First-principles data

compound	symmetry	case	method	γ_surf [J m⁻²]
ZnHg3MgTe5	No. 160	(11-20) face, slab thickness = 9.1 Å	MACE-MPA-0+D3(BJ) (machine-learned potential)	0.30